formula; space group; method; remark; elastic Debye temperature θ_D [K]
ScIn3Ga2Al2O12; R3; MACE-MPA-0+D3(BJ) (machine-learned potential); -; 566.8
SiGe3; P-4m2; PET-OMat-S (machine-learned potential); -; 380.8
Au3Y3SeS5; R3; PET-OMat-S (machine-learned potential); -; 162.5
CsSrBrCl2; P4mm; PBEsol; -; 158.5
In5AlAs2Sb4; Pm; PET-OMAD-S (machine-learned potential); -; 211.6
ordered GaSb0.5P0.5; P-4m2; PBEsol; -; 316.7
ZnCdS2; P-4m2; Stillinger-Weber (force field); -; 321.6
ZnSiN2; P21/c; PBE; -; 651.9
ordered In0.5Ga0.25Al0.25Sb; Cm; PBE; doubtful; 215.8
SnGeSi4; Imm2; PET-OMat-S (machine-learned potential); -; 406.9
In2PN; P-4m2; PET-MAD-S 1.6 (machine-learned potential); -; 310.2
CdZnNb2O7; C2; PBE; -; 275.0
Y3Sc3FeP2; Amm2; PET-OMat-S (machine-learned potential); -; 329.6
CdPb2Cl6; P-31m; LDA; -; 163.5
Pb4Se3S; Pm-3m; WC; -; 212.8
BiSbSTe2; Pm; PBEsol; -; 170.9
K2AgBi; Cmcm; PBE; -; 134.4
ordered CdS0.5Te0.125Se0.375; P3m1; Stillinger-Weber (force field); -; 276.1
YScInN3; I4mm; PBEsol; -; 592.6
Al4CoRu3; Im-3m; PBE; -; 529.8
Zr3NbW2N6; Cm; MACE-MPA-0 (machine-learned potential); -; 470.5
ordered ThSi0.5Ge0.5; Pmc21; PBEsol; -; 231.4
ordered Ge0.75Si0.25O2; P2/m; PBE; -; 781.9
LuAlTa2O8; Immm; SevenNet-0 (machine-learned potential); -; 477.1
Hf4C3N; Pm-3m; LDA; -; 575.1
CuSn4; Ccce; WC; -; 184.0
ZnCd5S2Se4; R3; MACE-MPA-0 (machine-learned potential); -; 194.6
PdAgCuIn; P3m1; PBE; -; 223.3
Pt2Cd3Ga; Pn-3m; PET-OMAD-S (machine-learned potential); -; 127.7
ordered ScAl1.5In1.5O6; R3; MACE-MPA-0 (machine-learned potential); -; 586.9
YScN2; P4/mmm; PET-MAD-S 1.6 (machine-learned potential); -; 715.0
CdPb3Se4; Pm-3m; PET-OMAD-S (machine-learned potential); -; 189.5